Q: What does r²SCAN give for PtSbAs (space group P2_1/c, #14)?
A: The permittivity at 633 nm (ε1) is 20 and the permittivity at 633 nm (ε2) is 25.